{"formula": "monoclinic ZnIn2Cl4", "sg": "C2/m", "xc": "optPBE-vdW", "cell volume per atom [Å³/atom]": 27.3}
{"formula": "hexagonal TaSnSe2", "sg": "P-6m2", "xc": "DFT-r2SCAN", "remark": "without LO-TO splitting", "ω_max(Γ) [1/cm]": 278}
{"formula": "tetragonal Co2NiAl", "sg": "P4/mmm", "case": "uniaxial [110] strain of -3%", "xc": "DFT-r2SCAN", "remark": "without LO-TO splitting", "ω_max(Γ) [1/cm]": 393}
{"formula": "Ga5P2As2Sb", "sg": "R3m", "case": "+1% biaxial strain in the (10-10) plane", "xc": "PET-OMAD-S (machine-learned potential)", "elastic strain energy [meV/atom]": 1.812, "mean in-plane stress σ_∥ (positive = tensile) [GPa]": 1.271}